First-principles data

Within DD-r2SCAN, Pt on Ga's site in zinc-blende GaP (space group F-43m) (net spin 0 μB at charge -1 and 1 μB at charge -2) (remark: the spin is unsure; a lower electronic state was found; such values missed their lab check) is found to have a relaxation energy (charge -1, from the geometry of charge -2) of 0.29 eV, a Huang Rhys factor (charge -1, from the geometry of charge -2) of 20, an effective phonon energy (charge -1, along the -1/-2 configuration coordinate) of 13 meV, a relaxation energy (charge -2, from the geometry of charge -1) of 0.21 eV, a Huang Rhys factor (charge -2, from the geometry of charge -1) of 18 and an effective phonon energy (charge -2, along the -1/-2 configuration coordinate) of 11 meV.